Formula & Space group & Case & Theory & Remark & Result \\
\hline
rhombohedral AgRhS2 & R3m, No. 160 & - & SevenNet-l3i5 (machine-learned potential) & - & average volume per atom 18.9 Å3/atom \\
cubic Nb2FeMn & Fm-3m, No. 225 & - & r2SCAN meta-GGA & - & DOS near E_F (about ±0.2 eV) 0.711 states/eV per atom; Fermi-surface average of v_F 3.349 10⁵ m/s; spin polarization around the Fermi energy 40.02 %; largest atomic spin magnetic moment 1.827 Bohr magnetons \\
trigonal NaAlMo2O8 & P-3m1, No. 164 & - & PET-MAD-S 1.6 (machine-learned potential) & without LO-TO splitting & top zone-centre optical mode 982 1/cm \\
Hf2S4Br3Cl & P1 & - & HSE06+D3 & - & crystal density 4.860 g/cm3; mean nearest-neighbour (NN) spacing 2.388 Å; lattice parameter a 6.613 Å; unit-cell parameter b 6.768 Å; lattice parameter c 7.284 Å; mean separation ⟨d⟩ between bromine and its 2 closest neighbors 2.729 Å \\
rhombohedral FeScF6 & R-3, No. 148 & - & r²SCAN+rVV10 & doubtful & effective mass of electrons 5.29 m_e \\
RhCu & Pm-3m & - & HSE06 hybrid DFT & - & total magnetic moment per atom 0.62 μ_B/atom \\
hexagonal YZnGa & P63mc, No. 186 & at 12 GPa & r2SCAN meta-GGA & - & lattice parameter a 4.242 Å; lattice parameter c 6.827 Å; crystal density 6.992 g/cm3; mean nearest-neighbour (NN) spacing 2.612 Å; shortest Y nearest-neighbour distance 2.849 Å; d_max from Y to its first coordination shell 3.413 Å \\
HfTiNbN3 & I4mm & - & r2SCAN meta-GGA & - & average volume per atom 10.8 Å3/atom \\
monoclinic KRbTlI3 & C2/c, No. 15 & - & DD-RSH-CAM & - & computed band-gap energy 5.16 eV \\
monoclinic LiHgCl3 & C2/m, No. 12 & - & PET-OMat-S+D3(BJ) (machine-learned potential) & - & formation energy -1.28 eV/atom \\
tetragonal LuInV2O8 & I-4m2, No. 119 & - & MS-B86bl & - & effective mass of electrons 1.88 m_e \\
tetragonal ordered Hf0.5Zr1.5Zn & P4mm, No. 99 & lattice fixed to that of HfZr3Au2 & HSE06 hybrid DFT & - & computed band-gap energy 0.00 eV \\
hexagonal SrZn3Ag2 & P6/mmm, No. 191 & - & OFR2 & - & computed band-gap energy 0.00 eV \\
TlTeH & P-1 & +0.8% biaxial strain in the (100) plane & HSE06 hybrid DFT & - & computed band-gap energy 0.44 eV \\
trigonal LiYS2 & P3m1, No. 156 & - & r2SCAN meta-GGA & - & formation energy -2.13 eV/atom \\
tetragonal BaMg2As2 & I4/mmm, No. 139 & - & DFT (PBEsol) & - & softest optical mode frequency at q = 0 (negative if unstable) 54.40 1/cm; average lattice thermal conductivity at 300 K 2.815 W/(m K); κ_ph(300 K) perpendicular to the c axis 3.488 W/(m K); Tr(κ_L)/3 at 300 K with zero isotopic mass variance 2.968 W/(m K) \\